Simulation summary

Formula & Theory & Remark & Result \\
\hline
Al0.1875Ga0.8125N/Al0.75Ga0.25N on In0.0625Ga0.9375N(0001) & HSE06 + SOC & - & conduction band step from Al$_{0.1875}$Ga$_{0.8125}$N to Al$_{0.75}$Ga$_{0.25}$N 0.686 eV; calculated E$_{g}$(Al$_{0.1875}$Ga$_{0.8125}$N) 3.46 eV; calculated E$_{g}$(Al$_{0.75}$Ga$_{0.25}$N) 4.41 eV \\
In0.125Ga0.875As0.25Sb0.75/In0.0625Al0.6875Ga0.25As0.1875Sb0.8125 on InAs(001) & HSE06 + SOC & - & conduction band step from In$_{0.125}$Ga$_{0.875}$As$_{0.25}$Sb$_{0.75}$ to In$_{0.0625}$Al$_{0.6875}$Ga$_{0.25}$As$_{0.1875}$Sb$_{0.8125}$ 0.766 eV; valence band step from In$_{0.0625}$Al$_{0.6875}$Ga$_{0.25}$As$_{0.1875}$Sb$_{0.8125}$ to In$_{0.125}$Ga$_{0.875}$As$_{0.25}$Sb$_{0.75}$ 0.326 eV; calculated E$_{g}$(In$_{0.125}$Ga$_{0.875}$As$_{0.25}$Sb$_{0.75}$) 0.344 eV; calculated E$_{g}$(In$_{0.0625}$Al$_{0.6875}$Ga$_{0.25}$As$_{0.1875}$Sb$_{0.8125}$) 1.44 eV \\
Si$_{1-x}$Ge$_{x}$ (x = 0.21875)/silicon interface, coherently strained to (001)-oriented Si$_{0.78125}$Ge$_{0.21875}$ & HSE06 + SOC & - & conduction band step from Si$_{0.78125}$Ge$_{0.21875}$ to Si -0.180 eV; valence band step from Si to Si$_{0.78125}$Ge$_{0.21875}$ 0.122 eV; calculated E$_{g}$(Si$_{0.78125}$Ge$_{0.21875}$) 1.04 eV; calculated E$_{g}$(Si) 0.979 eV \\
In$_{x}$Ga$_{1-x}$Sb (x = 0.1875)/In$_{0.1875}$Al$_{0.8125}$As$_{0.6875}$Sb$_{0.3125}$ interface, coherently strained to (001)-oriented GaSb & HSE06 + SOC & - & conduction band step from In$_{0.1875}$Ga$_{0.8125}$Sb to In$_{0.1875}$Al$_{0.8125}$As$_{0.6875}$Sb$_{0.3125}$ 0.252 eV; valence band step from In$_{0.1875}$Al$_{0.8125}$As$_{0.6875}$Sb$_{0.3125}$ to In$_{0.1875}$Ga$_{0.8125}$Sb 0.639 eV; calculated E$_{g}$(In$_{0.1875}$Ga$_{0.8125}$Sb) 0.425 eV; calculated E$_{g}$(In$_{0.1875}$Al$_{0.8125}$As$_{0.6875}$Sb$_{0.3125}$) 1.32 eV \\
In0.5Al0.0625Ga0.4375As/AlAs0.4375Sb0.5625 on InP(001) & HSE06 + SOC & - & conduction band step from In$_{0.5}$Al$_{0.0625}$Ga$_{0.4375}$As to AlAs$_{0.4375}$Sb$_{0.5625}$ 0.830 eV; valence band step from AlAs$_{0.4375}$Sb$_{0.5625}$ to In$_{0.5}$Al$_{0.0625}$Ga$_{0.4375}$As -0.0924 eV; calculated E$_{g}$(In$_{0.5}$Al$_{0.0625}$Ga$_{0.4375}$As) 0.742 eV; calculated E$_{g}$(AlAs$_{0.4375}$Sb$_{0.5625}$) 1.48 eV \\
aluminum arsenide/aluminum phosphide interface, coherently strained to (001)-oriented AlP & HSE06 + SOC & - & conduction band step from AlAs to AlP -0.125 eV; valence band step from AlP to AlAs 0.709 eV; calculated E$_{g}$(AlAs) 1.67 eV; calculated E$_{g}$(AlP) 2.25 eV \\
β-(Al$_{x}$Ga$_{1-x}$)$_{2}$O$_{3}$ (x = 0.25)/β-Al$_{1.5}$In$_{0.25}$Ga$_{0.25}$O$_{3}$ interface, coherently strained to (010)-oriented β-Al$_{1.5}$Ga$_{0.5}$O$_{3}$ & a dielectric-dependent hybrid + SOC & - & conduction band step from β-Al$_{0.5}$Ga$_{1.5}$O$_{3}$ to β-Al$_{1.5}$In$_{0.25}$Ga$_{0.25}$O$_{3}$ 0.431 eV; calculated E$_{g}$(β-Al$_{0.5}$Ga$_{1.5}$O$_{3}$) 5.74 eV; calculated E$_{g}$(β-Al$_{1.5}$In$_{0.25}$Ga$_{0.25}$O$_{3}$) 6.49 eV \\
Si0.9375Sn0.0625/Ge0.875Sn0.125 on Si0.59Ge0.41(001) & HSE06 + SOC & - & conduction band step from Si$_{0.9375}$Sn$_{0.0625}$ to Ge$_{0.875}$Sn$_{0.125}$ 0.369 eV; valence band step from Ge$_{0.875}$Sn$_{0.125}$ to Si$_{0.9375}$Sn$_{0.0625}$ -1.01 eV; calculated E$_{g}$(Si$_{0.9375}$Sn$_{0.0625}$) 0.910 eV \\
In$_{0.25}$Ga$_{0.75}$As$_{0.3125}$P$_{0.6875}$/In$_{0.125}$Al$_{0.875}$As$_{0.125}$P$_{0.875}$ interface, coherently strained to (001)-oriented GaAs & HSE06 + SOC & - & conduction band step from In$_{0.25}$Ga$_{0.75}$As$_{0.3125}$P$_{0.6875}$ to In$_{0.125}$Al$_{0.875}$As$_{0.125}$P$_{0.875}$ -0.295 eV; valence band step from In$_{0.125}$Al$_{0.875}$As$_{0.125}$P$_{0.875}$ to In$_{0.25}$Ga$_{0.75}$As$_{0.3125}$P$_{0.6875}$ 0.520 eV; calculated E$_{g}$(In$_{0.25}$Ga$_{0.75}$As$_{0.3125}$P$_{0.6875}$) 1.71 eV; calculated E$_{g}$(In$_{0.125}$Al$_{0.875}$As$_{0.125}$P$_{0.875}$) 1.93 eV \\
Hg$_{0.3125}$Zn$_{0.375}$Cd$_{0.3125}$S$_{0.375}$Se$_{0.5}$Te$_{0.125}$/Zn$_{x}$Cd$_{1-x}$Se (x = 0.5) interface, coherently strained to (001)-oriented InP & HSE06 + SOC & - & conduction band step from Hg$_{0.3125}$Zn$_{0.375}$Cd$_{0.3125}$S$_{0.375}$Se$_{0.5}$Te$_{0.125}$ to Zn$_{0.5}$Cd$_{0.5}$Se 0.455 eV; valence band step from Zn$_{0.5}$Cd$_{0.5}$Se to Hg$_{0.3125}$Zn$_{0.375}$Cd$_{0.3125}$S$_{0.375}$Se$_{0.5}$Te$_{0.125}$ 0.262 eV; calculated E$_{g}$(Hg$_{0.3125}$Zn$_{0.375}$Cd$_{0.3125}$S$_{0.375}$Se$_{0.5}$Te$_{0.125}$) 1.03 eV; calculated E$_{g}$(Zn$_{0.5}$Cd$_{0.5}$Se) 1.75 eV \\
GaP$_{1-x}$Sb$_{x}$ (x = 0.5)/aluminum phosphide interface, coherently strained to (001)-oriented GaAs$_{0.605}$P$_{0.395}$ & HSE06 + SOC & - & conduction band step from GaP$_{0.5}$Sb$_{0.5}$ to AlP -0.555 eV; valence band step from AlP to GaP$_{0.5}$Sb$_{0.5}$ 1.55 eV; calculated E$_{g}$(GaP$_{0.5}$Sb$_{0.5}$) 1.05 eV; calculated E$_{g}$(AlP) 2.05 eV \\
β-Al0.25In0.25Ga1.5O3/β-Al0.5In0.5GaO3 on β-Ga2O3(010) & a dielectric-dependent hybrid + SOC & - & conduction band step from β-Al$_{0.25}$In$_{0.25}$Ga$_{1.5}$O$_{3}$ to β-Al$_{0.5}$In$_{0.5}$GaO$_{3}$ -0.120 eV; calculated E$_{g}$(β-Al$_{0.25}$In$_{0.25}$Ga$_{1.5}$O$_{3}$) 5.02 eV; calculated E$_{g}$(β-Al$_{0.5}$In$_{0.5}$GaO$_{3}$) 4.69 eV \\
cadmium telluride/MgS$_{1-x}$Te$_{x}$ (x = 0.875) interface, coherently strained to (110)-oriented CdTe & HSE06 + SOC & - & conduction band step from CdTe to MgS$_{0.125}$Te$_{0.875}$ 0.656 eV; valence band step from MgS$_{0.125}$Te$_{0.875}$ to CdTe 0.608 eV; calculated E$_{g}$(CdTe) 1.27 eV; calculated E$_{g}$(MgS$_{0.125}$Te$_{0.875}$) 2.53 eV \\
Al0.0625Ga0.9375As0.5625Sb0.4375/In0.5Al0.125Ga0.375As on InP(001) & HSE06 + SOC & - & conduction band step from Al$_{0.0625}$Ga$_{0.9375}$As$_{0.5625}$Sb$_{0.4375}$ to In$_{0.5}$Al$_{0.125}$Ga$_{0.375}$As -0.342 eV; valence band step from In$_{0.5}$Al$_{0.125}$Ga$_{0.375}$As to Al$_{0.0625}$Ga$_{0.9375}$As$_{0.5625}$Sb$_{0.4375}$ 0.402 eV; calculated E$_{g}$(Al$_{0.0625}$Ga$_{0.9375}$As$_{0.5625}$Sb$_{0.4375}$) 0.764 eV; calculated E$_{g}$(In$_{0.5}$Al$_{0.125}$Ga$_{0.375}$As) 0.825 eV \\
β-(In$_{x}$Ga$_{1-x}$)$_{2}$O$_{3}$ (x = 0.125)/β-(Al$_{x}$Ga$_{1-x}$)$_{2}$O$_{3}$ (x = 0.125) interface, coherently strained to ($\bar{2}$01)-oriented β-Al$_{0.25}$Ga$_{1.75}$O$_{3}$ & a dielectric-dependent hybrid + SOC & - & conduction band step from β-In$_{0.25}$Ga$_{1.75}$O$_{3}$ to β-Al$_{0.25}$Ga$_{1.75}$O$_{3}$ 0.245 eV; calculated E$_{g}$(β-In$_{0.25}$Ga$_{1.75}$O$_{3}$) 4.90 eV; calculated E$_{g}$(β-Al$_{0.25}$Ga$_{1.75}$O$_{3}$) 5.31 eV \\
calcium stannate/silver niobate interface, coherently strained to (001)-oriented KTaO$_{3}$ & a dielectric-dependent hybrid + SOC & this method failed a lab check: barrier for electrons & conduction band step from CaSnO$_{3}$ to AgNbO$_{3}$ -1.08 eV \\